Computed values

ZnO:Sb (P63mc, [Sb] = 2.6×10²¹ cm⁻³, 6.25% of Zn sites), periodic array of neutral dopants, at the undoped r2SCAN lattice, site symmetry 1, no spin-orbit coupling / TASK on r²SCAN geometries (remark: not checked against measurements; another form is close in energy, and other methods may prefer it; its carriers are neither clearly free nor bound) / zone-folding-corrected conduction-band group velocity relative to the undoped band's, at the Fermi level that one electron per dopant would give 0.72 / fraction of spectral weight remaining in the unfolded conduction band at the one-electron-per-dopant filling level 57 % / Sb character of the CB (at E$_F$ for 1 e⁻ per dopant) 16 % / conduction-band character from the original atom on the dopant site before substitution, at the one-electron-per-dopant Fermi level 2.7 %
InGaZnO4 (R3m) with Hf on 25% of the In sites (3.1×10²¹ cm⁻³), crystal with Ga and Zn in separate layers, periodic array of neutral dopants, at the undoped r2SCAN lattice, no spin-orbit coupling / r2SCAN (remark: not checked against measurements) / folding-corrected band slope dE/dk at the Fermi surface relative to the undoped band's 0.93 / band-unfolding weight on the Fermi surface 91 % / Hf character of the band at the Fermi surface 3.8 % / host band weight on the substitution site before doping (at the Fermi surface) 6.0 %
Te-substituted 3C-SiC (F-43m) at a doping level of 1.8×10²¹ atoms/cm³ (3.7% of Si lattice positions), periodic array of neutral dopants, at the undoped r2SCAN lattice, site symmetry -43m, no spin-orbit coupling / HSE06 on r²SCAN geometries (remark: not checked against measurements; another form is close in energy, and other methods may prefer it) / folding-corrected band slope dE/dk at the Fermi surface relative to the undoped band's 0.96 / band-unfolding weight on the Fermi surface 92 % / Te character of the band at the Fermi surface 17 % / host band weight on the substitution site before doping (at the Fermi surface) 2.5 %
InAs (F-43m) with Te on 3.12% of the As sites (5.6×10²⁰ cm⁻³), periodic array of neutral dopants, at the undoped r2SCAN+rVV10 lattice, no spin-orbit coupling / HSE06 on r²SCAN geometries (remark: not checked against measurements) / folding-corrected band slope dE/dk at the Fermi surface relative to the undoped band's 1 / band-unfolding weight on the Fermi surface 99 % / Te character of the band at the Fermi surface 1.7 % / host band weight on the substitution site before doping (at the Fermi surface) 1.2 %
heavily Si-doped GaN (P6₃mc) at a doping level of 9.2×10²⁰ cm⁻³ (2.08% of Ga replaced), periodic array of neutral dopants, at the undoped r2SCAN lattice, no spin-orbit coupling / TASK on r²SCAN geometries (remark: not checked against measurements) / folding-corrected band slope dE/dk at the Fermi surface relative to the undoped band's 0.99 / band-unfolding weight on the Fermi surface 99 % / Si character of the band at the Fermi surface 0.5 % / host band weight on the substitution site before doping (at the Fermi surface) 0.8 %
InGaZnO4 (R3m) with Ge on 11.1% of the Zn sites (1.4×10²¹ cm⁻³), crystal with Ga and Zn in separate layers, periodic array of neutral dopants, at the undoped r2SCAN lattice, no spin-orbit coupling / LAK on r²SCAN geometries (remark: not checked against measurements) / folding-corrected band slope dE/dk at the Fermi surface relative to the undoped band's 1.04 / band-unfolding weight on the Fermi surface 93 % / Ge character of the band at the Fermi surface 2.8 % / host band weight on the substitution site before doping (at the Fermi surface) 1.2 %
ZnO (P63mc) with Hf on 2.08% of the Zn sites (8.8×10²⁰ cm⁻³), periodic array of neutral dopants, at the undoped r2SCAN lattice, no spin-orbit coupling / HSE06 on r²SCAN geometries (remark: not checked against measurements) / folding-corrected band slope dE/dk at the Fermi surface relative to the undoped band's 1.02 / band-unfolding weight on the Fermi surface 98 % / Hf character of the band at the Fermi surface 1.0 % / host band weight on the substitution site before doping (at the Fermi surface) 0.9 %
SiGe (F-43m) with Ga on 6.25% of the Si sites (1.5×10²¹ cm⁻³), ordered alloy, periodic array of neutral dopants, at the undoped r2SCAN lattice, no spin-orbit coupling / TASK on r²SCAN geometries (remark: not checked against measurements) / folding-corrected band slope dE/dk at the Fermi surface relative to the undoped band's 1 / band-unfolding weight on the Fermi surface 83 % / Ga character of the band at the Fermi surface 7.3 % / host band weight on the substitution site before doping (at the Fermi surface) 2.5 %
heavily tantalum-doped SnO$_2$ (P42/mnm) with 2.08% tin-site substitution (5.7×10²⁰ cm⁻³), periodic array of neutral dopants, at the undoped r2SCAN lattice, no spin-orbit coupling / TASK on r²SCAN geometries (remark: not checked against measurements) / folding-corrected band slope dE/dk at the Fermi surface relative to the undoped band's 0.98 / band-unfolding weight on the Fermi surface 98 % / Ta character of the band at the Fermi surface 0.4 % / host band weight on the substitution site before doping (at the Fermi surface) 1.2 %
F-substituted SnO$_2$ (P42/mnm, O-site dopant fraction x = 3.12%, N_F = 1.7×10²¹ cm⁻³), periodic array of neutral dopants, at the undoped r2SCAN lattice, no spin-orbit coupling / r2SCAN (remark: not checked against measurements) / folding-corrected band slope dE/dk at the Fermi surface relative to the undoped band's 0.99 / band-unfolding weight on the Fermi surface 98 % / F character of the band at the Fermi surface 1.1 % / host band weight on the substitution site before doping (at the Fermi surface) 1.5 %
Al-substituted 3C-SiC (F-43m) at a doping level of 1.5×10²¹ atoms/cm³ (3.12% of Si lattice positions), periodic array of neutral dopants, at the undoped r2SCAN lattice, no spin-orbit coupling / TASK on r²SCAN geometries (remark: not checked against measurements) / folding-corrected band slope dE/dk at the Fermi surface relative to the undoped band's 0.95 / band-unfolding weight on the Fermi surface 87 % / Al character of the band at the Fermi surface 2.5 % / host band weight on the substitution site before doping (at the Fermi surface) 0.8 %
3C-SiC:Bi (F-43m, 0.926% of C sites, [Bi] = 4.5×10²⁰ cm⁻³), periodic array of neutral dopants, at the undoped r2SCAN lattice, no spin-orbit coupling / r2SCAN (remark: not checked against measurements) / folding-corrected band slope dE/dk at the Fermi surface relative to the undoped band's 1.01 / band-unfolding weight on the Fermi surface 72 % / Bi character of the band at the Fermi surface 3.1 % / host band weight on the substitution site before doping (at the Fermi surface) 0.3 %
Pb-doped SiGe (F-43m, 6.25% of Ge sites substituted, 1.5×10²¹ cm⁻³), ordered alloy, periodic array of neutral dopants, at the undoped r2SCAN lattice, no spin-orbit coupling / HSE06 on r²SCAN geometries (remark: not checked against measurements) / zone-folding-corrected conduction-band group velocity relative to the undoped band's, at the Fermi level that one electron per dopant would give 1.01 / fraction of spectral weight remaining in the unfolded conduction band at the one-electron-per-dopant filling level 96 % / Pb character of the CB (at E$_F$ for 1 e⁻ per dopant) 4.3 % / conduction-band character from the original atom on the dopant site before substitution, at the one-electron-per-dopant Fermi level 3.3 %
GaN:Ge (P63mc, [Ge] = 2.7×10²¹ cm⁻³, 6.25% of Ga sites), periodic array of neutral dopants, at the undoped r2SCAN lattice, no spin-orbit coupling / LAK on r²SCAN geometries (remark: not checked against measurements) / folding-corrected band slope dE/dk at the Fermi surface relative to the undoped band's 1 / band-unfolding weight on the Fermi surface 90 % / Ge character of the band at the Fermi surface 8.9 % / host band weight on the substitution site before doping (at the Fermi surface) 2.3 %
cadmium-doped InP (F-43m) with a dopant concentration of 3.1×10²⁰ atoms/cm³ (1.56% of the indium replaced), periodic array of neutral dopants, at the undoped r2SCAN+rVV10 lattice, no spin-orbit coupling / LAK on r²SCAN geometries (remark: not checked against measurements) / folding-corrected band slope dE/dk at the Fermi surface relative to the undoped band's 0.95 / band-unfolding weight on the Fermi surface 90 % / Cd character of the band at the Fermi surface 2.3 % / host band weight on the substitution site before doping (at the Fermi surface) 0.4 %
4H-SiC (space group P6₃mc) with 1.56% of the Si atoms replaced by As (7.6×10²⁰ cm⁻³), periodic array of neutral dopants, site beside 4 C (quasi-cubic), at the undoped r2SCAN lattice, site symmetry 3m, no spin-orbit coupling / r2SCAN (remark: not checked against measurements; another form is close in energy, and other methods may prefer it) / folding-corrected band slope dE/dk at the Fermi surface relative to the undoped band's 0.92 / band-unfolding weight on the Fermi surface 97 % / As character of the band at the Fermi surface 6.3 % / host band weight on the substitution site before doping (at the Fermi surface) 0.9 %
heavily aluminum-doped silicon (Fd-3m, 3.12% of sites substituted, 1.5×10²¹ cm⁻³), periodic array of neutral dopants, at the undoped r2SCAN lattice, no spin-orbit coupling / r2SCAN (remark: not checked against measurements) / folding-corrected band slope dE/dk at the Fermi surface relative to the undoped band's 0.98 / band-unfolding weight on the Fermi surface 78 % / Al character of the band at the Fermi surface 6.6 % / host band weight on the substitution site before doping (at the Fermi surface) 3.1 %
S-substituted SnO$_2$ (P42/mnm, O-site dopant fraction x = 3.12%, N_S = 1.7×10²¹ cm⁻³), periodic array of neutral dopants, at the undoped r2SCAN lattice, site symmetry m, no spin-orbit coupling / r2SCAN (remark: not checked against measurements; another form is close in energy, and other methods may prefer it) / zone-folding-corrected conduction-band group velocity relative to the undoped band's, at the Fermi level that one electron per dopant would give 0.97 / fraction of spectral weight remaining in the unfolded conduction band at the one-electron-per-dopant filling level 95 % / S character of the CB (at E$_F$ for 1 e⁻ per dopant) 2.2 % / conduction-band character from the original atom on the dopant site before substitution, at the one-electron-per-dopant Fermi level 1.5 %
cadmium-doped InAs (F-43m) with a dopant concentration of 5.6×10²⁰ atoms/cm³ (3.12% of the indium replaced), periodic array of neutral dopants, at the undoped r2SCAN+rVV10 lattice, no spin-orbit coupling / HSE06 on r²SCAN geometries (remark: not checked against measurements) / folding-corrected band slope dE/dk at the Fermi surface relative to the undoped band's 1 / band-unfolding weight on the Fermi surface 95 % / Cd character of the band at the Fermi surface 2.1 % / host band weight on the substitution site before doping (at the Fermi surface) 0.8 %
W-substituted SnO$_2$ (P42/mnm, Sn-site dopant fraction x = 6.25%, N_W = 1.7×10²¹ cm⁻³), periodic array of neutral dopants, at the undoped r2SCAN lattice, no spin-orbit coupling / HSE06 on r²SCAN geometries (remark: not checked against measurements; dopant states pin the Fermi level, so the carrier count is an estimate) / zone-folding-corrected conduction-band group velocity relative to the undoped band's, at the Fermi level that one electron per dopant would give 0.97 / fraction of spectral weight remaining in the unfolded conduction band at the one-electron-per-dopant filling level 94 % / W character of the CB (at E$_F$ for 1 e⁻ per dopant) 1.0 % / conduction-band character from the original atom on the dopant site before substitution, at the one-electron-per-dopant Fermi level 3.3 %
In$_2$O$_3$ (cubic, Ia-3) with a substitutional Sb content of 9.5×10²⁰/cm³ (3.12% of In lattice sites), periodic array of neutral dopants, site beside 6 O, at the undoped r2SCAN lattice, site symmetry -3, no spin-orbit coupling / r2SCAN (remark: not checked against measurements; another form is close in energy, and other methods may prefer it) / folding-corrected band slope dE/dk at the Fermi surface relative to the undoped band's 0.99 / band-unfolding weight on the Fermi surface 86 % / Sb character of the band at the Fermi surface 6.1 % / host band weight on the substitution site before doping (at the Fermi surface) 1.7 %
silicon-doped germanium (Fd-3m) with a substitutional dopant concentration of 6.8×10²⁰ cm⁻³ (1.56 at.%), periodic array of neutral dopants, at the undoped r2SCAN lattice, no spin-orbit coupling, conduction band edge taken at L / HSE06 on r²SCAN geometries (remark: not checked against measurements) / zone-folding-corrected conduction-band group velocity relative to the undoped band's, at the Fermi level that one electron per dopant would give 0.99 / fraction of spectral weight remaining in the unfolded conduction band at the one-electron-per-dopant filling level 99 % / Si character of the CB (at E$_F$ for 1 e⁻ per dopant) 1.1 % / conduction-band character from the original atom on the dopant site before substitution, at the one-electron-per-dopant Fermi level 1.6 %
ZnO:Ca (P63mc, [Ca] = 2.6×10²¹ cm⁻³, 6.25% of Zn sites), periodic array of neutral dopants, at the undoped r2SCAN lattice, no spin-orbit coupling / r2SCAN (remark: not checked against measurements) / zone-folding-corrected conduction-band group velocity relative to the undoped band's, at the Fermi level that one electron per dopant would give 1.01 / fraction of spectral weight remaining in the unfolded conduction band at the one-electron-per-dopant filling level 93 % / Ca character of the CB (at E$_F$ for 1 e⁻ per dopant) 0.8 % / conduction-band character from the original atom on the dopant site before substitution, at the one-electron-per-dopant Fermi level 2.6 %
Te-substituted 3C-SiC (F-43m) at a doping level of 1.5×10²¹ atoms/cm³ (3.12% of C lattice positions), periodic array of neutral dopants, at the undoped r2SCAN lattice, no spin-orbit coupling / HSE06 on r²SCAN geometries (remark: not checked against measurements; the mass is rough, as the band is strongly mixed) / folding-corrected band slope dE/dk at the Fermi surface relative to the undoped band's 1.04